Calculations on the band of the rock of CH3 bonded to Si (mixed with the motion of the slab's own bonds; the 3rd highest in wavenumber of 3 such; one mode per cell) at the reacting site after the step O-H* + SiMe3(NMe2) → O-SiMe3* + HNMe2 on α-cristobalite SiO2(101) with a single-silanol density of 4.9 nm⁻² (1.6 nm² cell) with rev-vdW-DF2 (remark: not checked against measurements; the product may have lower forms; less sure, as it couples to atoms that were held) yield an IIR per cell (E ⊥ surface) of 0.1 km/mol.
With PBEsol, we obtain for the band of the antisymmetric N-H stretch of NH2 bonded to Si (the higher in wavenumber of 2 such; one mode per cell) at the reacting site after the step N-H* + SiMe3(NMe2) → N-SiMe3* + HNMe2 on amorphous Si3N4 at surface coverages of 4.3 nm⁻² for NH2 and 4.3 nm⁻² for NH (1.2 nm² cell) (remark: not checked against measurements; one small patch, and a learned potential made the glass; the product may have lower forms; rough, from few k-points) an IR intensity per cell summed over both in-plane directions of 56 km/mol.
With r²SCAN+rVV10, we obtain for the band of the bend of SiH bonded to three Si (2 modes per cell) at the reacting site after the step SiH4(g) → SiH3* + H* (at the two atoms of one dimer (bare Si and bare Si)) on clean, 2×1-reconstructed (001) face of silicon (2.4 nm² cell) (remark: not checked against measurements; the product may have lower forms) an IIR per cell (E ⊥ surface) of 0.2 km/mol.